Within DFT-HSE06, triclinic AgP8I [P-1] is found to have a theoretical direct gap Eg^dir of 1.41 eV and a theoretical band-gap energy (incl. SOC) of 1.39 eV.
tetragonal BaCaO2 [P4/mmm] was studied in DFT-r2SCAN, where its magnetic moment per atom equals 0.00 Bohr magnetons per atom.
orthorhombic TaGe2 [Fddd] was studied in r²SCAN+rVV10, where its theoretical density equals 10.09 g/cm3, its energy above the convex hull of competing phases equals 212 meV atom⁻¹, its cohesive energy per atom equals 5.51 eV atom⁻¹ and its electronic DOS g(EF) equals 0.39 per eV per atom. In experiments on TaGe2 (CrSi2 type, P6222), the density is 11.392 g/cm³ (X-ray density).
tetragonal ZnGa2SiP4 [I-42m] was studied in r²SCAN+rVV10, where its static k value equals 11.3.